DFT results

Formula & Case & Functional & Remark & Log10 of an upper bound on the total one-step unimolecular decomposition rate in s⁻¹ (200 °C) \\
\hline
gaseous IrH(PF3)4 & 10 Pa in 100 Pa of N2 & unimolecular rate theory on PBE0-D3(BJ) & the same calculation in ωB97M-V missed its lab check on main-group rates & 0.6 \\